Calculated properties

When the reaction [C4H12NSi]* + Ru(tmm)(CO)3 → [C4H12NSi]Ru(tmm)(CO)2* + CO (Ru(tmm)(CO)3 = tricarbonyl(trimethylenemethane)ruthenium) at a full inhibitor layer of bis(dimethylamino)dimethylsilane (bound by SiMe2(NMe2)2 + H* → SiC4H12N* + C2H7N; 3.1 per nm²) on OH-terminated amorphous Ta2O5 (4.7 OH nm⁻²) (supercell area of 1.27 nm²) is calculated with r2SCAN+rVV10 (remark: an unconfirmed saddle; one patch of a glass that a learned potential made; the slab has a lower form), the q_Bader of the reacting N atom at the transition state is -1.45 e, the q_Bader of the reacting Ru atom at the transition state is 0.86 e and the q_Bader of the reacting C atom at the transition state is 1.12 e.
When the reaction N-H* + Hf(NO3)4 → N-Hf(NO3)3* + HNO3 at a full inhibitor layer of acetic acid (bound by AcOH + NH2* → C2H3O2* + NH3; 4.3 per nm²), less one molecule per cell, on a-Si3N4 with 4.3 NH2/nm² and 4.3 NH/nm² (supercell area of 1.16 nm²) is calculated with r2SCAN+rVV10 (remark: one patch of a glass that a learned potential made; the slab has a lower form), the q_Bader of the reacting N atom at the transition state is -2.12 e, the q_Bader of the reacting H atom at the transition state is 0.58 e, the q_Bader of the reacting Hf atom at the transition state is 2.71 e and the q_Bader of the reacting O atom at the transition state is -0.66 e.
We ran r2SCAN+rVV10 on the reaction Mg(C5H5)2(g) + H* → MgC5H5* + C5H6(g) (exchange with a surface group; the molecule's C atom bonds to the surface group's H atom, and the rest of the molecule stays on the surface) at a surface N adatom on 2×2-reconstructed AlN(0001) surface with N adatoms and H coverage (surface supercell of 1.00 nm²) (remark: the saddle covers only a later part of the step) and found that its Bader charge of reacting N (TS) is -2.26 e, its Bader charge of reacting H (TS) is 0.29 e and its Bader charge of reacting Mg (TS) is 1.71 e.
We ran r2SCAN+rVV10 on the reaction [C6H5N]H* + Ru(EtCp)2 → [C6H5N]Ru(EtCp)* + EtCpH (Ru(EtCp)2 = bis(ethylcyclopentadienyl)ruthenium) at a full inhibitor layer of aniline (bound by aniline + OH* → C6H6N* + H2O; 2.3 per nm²), less one molecule per cell, on hydroxylated monoclinic ZrO2(-111), with 4.5 bridging OH per nm² (1.33 nm² cell) and found that its q_Bader of the reacting N atom at the transition state is -1.26 e, its q_Bader of the reacting H atom at the transition state is 0.28 e, its q_Bader of the reacting Ru atom at the transition state is 0.78 e and its q_Bader of the reacting C atom at the transition state is -0.15 e.
We ran r2SCAN+rVV10 on the reaction C3H10NSi* + H2 → C3H11NSi + H* at a full inhibitor layer of hexamethyldisilazane (bound by SiMe3(NHSiMe3) → SiC3H10N* + SiC3H9*; 1.3 per nm²) on Mo (110), bare (supercell area of 1.54 nm²) and found that its q_Bader of the reacting N atom at the transition state is -1.57 e.
When the etch step *Ga + *NH2 + HF(g) → *Ga-F + NH3(g) (HF turning NH2 into NH3) on GaN(0001) with 75% of the surface Ga atoms terminated by NH2 and 25% by NH3 (cell area 1.05 nm²) is calculated with r2SCAN+rVV10 (remark: the polar slab has an unscreened field; the saddle covers only a later part of the step), the q_Bader(N, reacting atom) at the TS is -1.32 e, the q_Bader(F, reacting atom) at the TS is -0.83 e and the q_Bader(H, reacting atom) at the TS is 0.52 e.
When the reaction [C6H4N3]* + Mo(CO)6 → [C6H4N3]Mo(CO)5* + CO at a full inhibitor layer of benzotriazole (bound by benzotriazole + OH* → C6H4N3* + H2O; 2.1 per nm²) on OH-terminated amorphous SiO2 (4.1 OH nm⁻²) (supercell area of 1.45 nm²) is calculated with r2SCAN+rVV10 (remark: an unconfirmed saddle; one patch of a glass that a learned potential made; the slab has a lower form), the q_Bader of the reacting N atom at the transition state is -0.68 e, the q_Bader of the reacting Mo atom at the transition state is 1.46 e and the q_Bader of the reacting C atom at the transition state is 1.12 e.
When the reaction N-H* + SiH3Me → N-SiH2Me* + H2 (SiH3Me = methylsilane) on amorphous Si2N2O surface terminated with 1.7 NH2, 3.4 OH and 3.4 NH groups per nm² (supercell area of 1.18 nm²) is calculated with r2SCAN+rVV10 (remark: one patch of a glass that a learned potential made; the slab has a lower form), the q_Bader of the reacting N atom at the transition state is -1.74 e and the q_Bader of the reacting Si atom at the transition state is 2.85 e.
We ran r2SCAN+rVV10 on the reaction [C2H2N3]* + Mo(CO)6 → [C2H2N3]Mo(CO)5* + CO at a full inhibitor layer of 1,2,4-triazole (bound by triazole + OH* → C2H2N3* + H2O; 2.7 per nm²), less one molecule per cell, on OH-terminated amorphous Al2O3 (7.2 OH nm⁻²) (supercell area of 1.11 nm²) (remark: an unconfirmed saddle; one patch of a glass that a learned potential made; the slab has a lower form) and found that its q_Bader of the reacting N atom at the transition state is -1.23 e, its q_Bader of the reacting Mo atom at the transition state is 1.47 e and its q_Bader of the reacting C atom at the transition state is 1.12 e.
We ran r2SCAN+rVV10 on the reaction C5H7O2* + NH3 → Hacac + NH2* at a full inhibitor layer of acetylacetone (enol) (bound by Hacac → C5H7O2* + ½ H2; 2.7 per nm²) on Cu (111), bare (supercell area of 1.48 nm²) (remark: other bonds change too) and found that its q_Bader of the reacting N atom at the transition state is -1.22 e and its q_Bader of the reacting H atom at the transition state is 0.62 e.
When the reaction C6H6N* + H2 → aniline + H* at a full inhibitor layer of aniline (bound by aniline + OH* → C6H6N* + H2O; 3.6 per nm²) on native cobalt oxide, modelled as wurtzite CoO(0001) with 5.7 bridging OH/nm² (supercell area of 1.40 nm²) is calculated with r2SCAN+rVV10 (remark: the reference surface relaxed to a lower form; the surface rearranged as it relaxed), the q_Bader of the reacting N atom at the transition state is -1.23 e.
We ran r2SCAN+rVV10 on the reaction [C6H5N]H* + Ru(EtCp)2 → [C6H5N]Ru(EtCp)* + EtCpH (Ru(EtCp)2 = bis(ethylcyclopentadienyl)ruthenium) at a full inhibitor layer of aniline (bound by aniline → C6H6N* + ½ H2; 2.0 per nm²), less one molecule per cell, on Co (0001), bare (supercell area of 1.47 nm²) and found that its q_Bader of the reacting N atom at the transition state is -1.17 e, its q_Bader of the reacting H atom at the transition state is 0.30 e, its q_Bader of the reacting Ru atom at the transition state is 0.75 e and its q_Bader of the reacting C atom at the transition state is -0.17 e.
When the reaction [C6H5N]H* + AlEt3 → [C6H5N]AlEt2* + C2H6 (AlEt3 = triethylaluminium) at a full inhibitor layer of aniline (bound by aniline → C6H6N* + ½ H2; 1.9 per nm²) on Ru (0001), bare (supercell area of 1.57 nm²) is calculated with r2SCAN+rVV10, the q_Bader of the reacting N atom at the transition state is -1.44 e, the q_Bader of the reacting H atom at the transition state is 0.32 e, the q_Bader of the reacting Al atom at the transition state is 2.40 e and the q_Bader of the reacting C atom at the transition state is -0.52 e.
We ran r2SCAN+rVV10 on the reaction [C6H6N]* + HfCp2Cl2 → Cl* + [C6H6N]Hf(C5H5)2Cl (HfCp2Cl2 = dichlorobis(cyclopentadienyl)hafnium) at a full inhibitor layer of aniline (bound by aniline + OH* → C6H6N* + H2O; 4.2 per nm²) on OH-terminated amorphous HfO2 (6.7 OH nm⁻²) (supercell area of 1.19 nm²) (remark: one patch of a glass that a learned potential made) and found that its q_Bader of the reacting N atom at the transition state is -1.26 e and its q_Bader of the reacting Cl atom at the transition state is -0.68 e.
When the reaction [C6H5N]H* + MoF6 → [C6H5N]MoF5* + HF at a full inhibitor layer of aniline (bound by aniline → C6H6N* + ½ H2; 4.5 per nm²), less one molecule per cell, on clean TiN(100) (supercell area of 1.78 nm²) is calculated with r2SCAN+rVV10, the q_Bader of the reacting N atom at the transition state is -1.31 e, the q_Bader of the reacting H atom at the transition state is 0.68 e, the q_Bader of the reacting Mo atom at the transition state is 2.47 e and the q_Bader of the reacting F atom at the transition state is -0.74 e.
We ran r2SCAN+rVV10 on the reaction Mg(C5H5)2(g) + NH2* → NH(MgC5H5)* + C5H6(g) (exchange with a surface group; the two bonds swap partners) at a surface In atom on otherwise bare InN(10-10) (N-H at a neighbouring site, 1.61 nm² periodic surface cell) (remark: the saddle covers only a later part of the step; the surface rearranged as it relaxed) and found that its Bader charge of reacting N (TS) is -1.46 e, its Bader charge of reacting H (TS) is 0.24 e and its Bader charge of reacting Mg (TS) is 1.70 e.
We ran r2SCAN+rVV10 on the reaction Mg(C5H5)2(g) + H* → MgC5H5* + C5H6(g) (exchange with a surface group; the molecule's C atom bonds to the surface group's H atom, and the rest of the molecule stays on the surface) at a surface N atom on In0.25Ga0.75N(000-1) surface with hydrogen adatoms (3/4 ML H, 1.11 nm² supercell) (remark: one random arrangement of the alloy) and found that its Bader charge of reacting N (TS) is -1.65 e, its Bader charge of reacting H (TS) is 0.28 e and its Bader charge of reacting Mg (TS) is 1.73 e.